Computed values

formula & symmetry & functional & result \\
\hline
Pt-Cu-Zn compound Pt3Cu4Zn & Immm, orthorhombic & DFT-r2SCAN & nearest neighbours (Cu–Cu) 2.53 Å; nearest neighbours (Pt–Cu) 2.56 Å; nearest neighbours (Pt–Zn) 2.67 Å \\
cadmium phosphide Cd7P10 & Fdd2, orthorhombic & DFT-r2SCAN & nearest neighbours (P–P) 2.15 Å; nearest neighbours (Cd–P) 2.53 Å \\